Computed values

When a surface Ru atom (bonded to 6 Al and 4 Ru, and to Al of the adsorbate; level with the adsorbate-free surface's top heavy atom) beside reacted AlCl3 (split into AlCl2 (on Ru) and Cl (on Al and Ru)) on bare RuAl (110) substrate (adsorbate coverage of 1.00 per nm²) is calculated with r²SCAN+rVV10 (remark: other products may be lower), the smallest bonded Ru–Al distance is 2.54 Å, the length of the longest ruthenium–aluminum bond is 2.62 Å, the minimum Ru–Ru bond length is 2.77 Å, the length of the longest ruthenium–ruthenium bond is 3.14 Å and the Ru–Al bond length to the adsorbate is 2.42 Å.